First-principles data

We ran RPBE on r2SCAN geometries on Te on Ir's site at the top of the slip by 1/6[11-2] on (111) in Ir [Fm-3m] (remark: not checked against measurements) and found that its E_seg at the site nearest the fault plane, negative for binding is -0.499 eV. When an O atom (bonded to 2 Ga and 1 Zn; 3.36 Å from the defect) at interstitial H (charge -1; as H on metal; nearest metals Zn at 1.8 Å, In at 2.0 Å, Zn at 2.1 Å, Ga at 3.1 Å and Ga at 3.4 Å) in melt-quenched amorphous InGaZnO₄ (quench rate 3 K/ps) is calculated with DFT (r2SCAN) (remark: not checked against measurements; a learned potential made the glass; usually not the lowest form at this charge; includes a lasting rearrangement of the glass; without the cell's charged background, about 0.2 eV higher per unit of positive charge; with the core hole its sign may differ), the initial-state O 1s core-level binding energy shift relative to the O average in the defect-free film is 0.04 eV and the defect-induced initial-state shift in the O 1s binding energy of the same atom is 0.02 eV. We ran r2SCAN+rVV10 on Pca2₁ HfO₂ with 9.38% Co on cation sites, compensated by vacancies on 4.69% of O sites (mechanically free, single Hf₂₉Co₃O₆₁ SQS, monodomain, long axis as 1, polarization as 3, sign of P taken from the fluorite reference) (remark: not checked against measurements) and found that its elastic stiffness constant C11 is 346 GPa, its elastic stiffness constant C22 is 375 GPa, its elastic stiffness constant C33 is 377 GPa, its elastic stiffness constant C23 is 129 GPa, its elastic stiffness constant C13 is 117 GPa and its elastic stiffness constant C12 is 142 GPa. When the gas-phase dissociation GeCl3(OCH2CF3)⁺ → GeCl3 + OCH2CF3⁺ (rearranged) is calculated with ωB97M-V//ωB97X-D3(BJ) (remark: not checked against measurements), the ΔE of dissociation at 0 K is 0.72 eV. We ran PBEsol + dilute-defect thermodynamics with r2SCAN vibrations on the Pd vacancy in Pd₂Si [#189] (lowest among the forms found for sites of Wyckoff multiplicity 3 and point symmetry m2m) (remark: the same calculation in r2SCAN missed its lab check on diffusion in compounds; the vibrations may not be converged with the k-points; the crystal distorts easily, so it may depend on the cell; may be far off, as the crystal is nearly unstable) and found that its base-10 logarithm of the equilibrium number of defects per lattice site at 400 °C in the stoichiometric compound is -10.0, its log₁₀ of the thermal-equilibrium defect concentration per lattice site at 400 °C for an 0.2 at.% Pd excess is -13.6 and its log₁₀ of the thermal-equilibrium defect concentration per lattice site at 400 °C for an 0.2 at.% Si excess is -6.2. When a substrate-free film of 6 cation layers cut parallel to (101̄0) from a wurtzite-type AlN crystal (P63mc) (clean film held at +2% biaxial lattice strain) is calculated with r2SCAN+rVV10 (remark: not checked against measurements), the average bond length of 3-fold coordinated surface N is 1.80 angstrom, the mean Bader charge of 3-coordinate nitrogen at the surface is -2.35 e, the average bond length of 4-fold coordinated surface N is 1.87 angstrom and the mean Bader charge of 4-coordinate nitrogen at the surface is -2.42 e. We ran rev-vdW-DF2//r2SCAN+rVV10 on the reaction F* + SiF3* → SiF4 (ligand's removal by a reducing agent's fragment; following SiF4 → SiF3* + F*; the grafted Si is bonded to three Ru of the surface) on bare Ru(0001) surface (A = 1.01 nm² per surface cell) (remark: not checked against measurements) and found that its barrier height is 0.28 eV and its barrier for the back reaction of the adsorbed products is 0.09 eV. We ran PBEsol ΔSCF on HSE06 geometries on a Si atom (bonded to 1 H at 1.48 Å and 3 Si at 2.33 to 2.41 Å; 0.6 Å into the Si from the Si/SiO2 interface at the channel's upper face) in a stack of La-doped HfO₂/SiO₂ gate stack on Si(001) (remark: atoms' shifts narrowly missed their lab check; one small model of the interface; the frozen core made Si's shifts 12% too large in test molecules) and found that its Si 2p CLS vs. mean BE inside the Si is -0.02 eV, its Si 2p XPS shift (initial-state part, referenced to the average peak position inside the Si) is -0.24 eV and its total minus initial-state Si 2p core-level shift (both relative to the mean line inside the Si) is 0.22 eV. We ran scalar-relativistic r2SCAN on the N–Zn pair (neutral atoms, isolated) (lowest electronic state identified) and found that its E(HOMO) at a distance of 0.125 Å is -3.82 eV, its E(HOMO) at a distance of 0.15 Å is -5.12 eV, its E(HOMO) at a distance of 0.2 Å is -4.85 eV, its E(HOMO) at a distance of 0.25 Å is -4.20 eV, its E(HOMO) at a distance of 0.3 Å is -3.76 eV and its E(HOMO) at a distance of 0.35 Å is -4.06 eV. When the Cr–Sn pair (neutral atoms, isolated) (lowest-energy state found, with respect to the isolated atoms) is calculated with scalar-relativistic CCSD(T) (remark: not checked against measurements), the energy relative to the separated atoms at R = 2.4 Å is -1.031 eV. When AlClF₂ on the Al-terminated (100) surface of RuAl is calculated with detailed balance with unit sticking on r2SCAN+rVV10//rev-vdW-DF2 (remark: the same calculation in rev-vdW-DF2 missed its lab check on binding energies), the log₁₀ of the desorption rate coefficient in s⁻¹ at 200 °C is -14.3, the log₁₀ of the desorption rate coefficient in s⁻¹ at 300 °C is -8.8 and the log₁₀ of the desorption rate coefficient in s⁻¹ at 400 °C is -5.0. We ran RPBE//rev-vdW-DF2 on the dissociation of cyclo[CH(SiH₃)CHCHCHCH]* into cyclo[CH(SiH₂)CHCHCHCH]* and H* on the Si-terminated IrSi(011) surface (axes b < a < c) (remark: not checked against measurements) and found that its energy of reaction with all species adsorbed separately is -1.01 eV. When As-site-doped GaAs (F-43m) with 6.9×10²⁰ S atoms per cm³ (3.12% of that sublattice) (neutral dopants in a periodic supercell, undoped r2SCAN lattice parameters, without SOC) is calculated with TASK on r2SCAN geometries (remark: not checked against measurements), the number of conduction electrons per impurity atom is 1. We ran r2SCAN with HSE06 band edges on substitutional Si on the Y site in Y₃Al₅O₁₂ garnet (chemical potentials referenced to the elemental phases) (remark: not checked against measurements) and found that its defect formation enthalpy with the Fermi energy at midgap is 6.01 eV and its q minimizing the formation energy E_f(q) at E_F = E_g/2 above the VBM is 1 e. We ran PBE0-D3(BJ)//ωB97X-D3(BJ) on gas-phase InCl₂(PH₃) fragmenting into InCl(PH₃) and atomic chlorine (remark: not checked against measurements) and found that its BDE(0 K) is 2.18 eV. We ran r2SCAN+rVV10 on a free-standing (11-20) film of 5 cation layers cut from α (corundum, R-3c) Ga2O3 (indexed on a 5.0 × 5.0 × 13.4 Å cell, bare) (remark: not checked against measurements) and found that its average bond length of 2-fold coordinated surface O is 1.81 angstrom, its mean Bader charge of 2-coordinate oxygen at the surface is -1.23 e, its average bond length of 3-fold coordinated surface O is 1.96 angstrom, its mean Bader charge of 3-coordinate oxygen at the surface is -1.26 e, its average bond length of 4-fold coordinated surface O is 2.04 angstrom and its mean Bader charge of 4-coordinate oxygen at the surface is -1.30 e.